O dangling bond (backed by one Si) with Cl in place of the O near the interface of SiO2 on the polar faces of 4H-SiC, 3.3 Å into the amorphous SiO2 from interface 1, the Si face, (0001), of 4H-SiC against SiO2 by HSE06 (remark: one site in one model) -> total spin magnetization in charge state 0 0.00 μ_B, Cl–Si bond length, the shortest bond of the Cl atom, in charge state 0 1.992 Å, net atomic charge on the Cl atom from IAO population analysis, charge state 0 -0.27 e
oxygen-vacancy–sulfur complex near the interface of an amorphous Al2O3 film on amorphous InGaZnO4, 2.4 Å into the amorphous InGaZnO4 from interface 1 by HSE06 (remark: one site in one model) -> total spin magnetization in charge state +1 1 μ_B, S–Zn bond length, the shortest bond of the S atom, in charge state +1 2.267 Å, net atomic charge on the S atom from IAO population analysis, charge state +1 -0.26 e, largest atomic Hirshfeld spin population, on S, charge state +1 0.60 μ_B
near-interfacial V_O in an amorphous SiO2/InGaZnO4 bilayer, both layers amorphous, 4.2 Å into the amorphous InGaZnO4 from interface 1, at a site bonded to 1 Ga + 2 In by HSE06 (remark: one site in one model) -> total spin magnetization in charge state 0 0.00 μ_B, minimum Ga-In distance across the vacancy (q = 0) 2.57 Å